{"compound": "N on O's site in amorphous InGaZnO4 of low density (4.75 g/cm³)", "system": "at an O site originally bonded to Zn at 1.95 Å, Zn at 2.00 Å, Zn at 2.05 Å, In at 2.06 Å", "method": "HSE06 (relaxed in HSE06)", "remark": "a learned potential made the glass; not checked against measurements, and a related check on crystals missed; one site in one model", "reaction energy of filling the O vacancy (negative if favourable) (from ½N2, charge 0 when empty and -1 when filled, Fermi level at the conduction band minimum) [eV]": 0.79, "reaction energy of filling the O vacancy (negative if favourable) (from ½N2, charge +2 when empty and -1 when filled, Fermi level at the conduction band minimum) [eV]": 0.37}